First-principles data

DFT (LDA) gives ordered MgZn2In1.5Ga0.5O6 (Pm, no. 6) (remark: doubtful) a reciprocal of the direction-averaged inverse hole effective mass of 1.014 m0.